First-principles data

compound, method, remark, common logarithm of an upper bound on the high-pressure-limit rate constant in s⁻¹ at 200 °C, common logarithm of an upper bound on the high-pressure-limit rate constant in s⁻¹ at 300 °C, common logarithm of an upper bound on the high-pressure-limit rate constant in s⁻¹ at 400 °C
gas-phase reaction Mo(OEt)4 → Mo(OEt)3 + OEt, a collision-limit estimate on PBE0-D3(BJ), not checked against measurements, -13.1, -7.3, -3.3